Computed values

ZnMgSi₂N₄ (Pc), Al substitutional on Mg by a hydrogen-like model (on r²SCAN's band mass) (remark: a hydrogen-like estimate) → Al's donor level below the conduction-band bottom, by HSE06 0.06 eV, defect's deepest level by HSE06, from the nearer band edge 0.06 eV
BeZnAsN₃ (Cc), Al substitutional on Be by the study of a defect in HSE06 (with r²SCAN's lattice and size correction) → Al's donor level below the conduction-band bottom, by HSE06 0.74 eV, defect's acceptor level by HSE06, above the valence-band top 3.59 eV, defect's deepest level by HSE06, from the nearer band edge 0.74 eV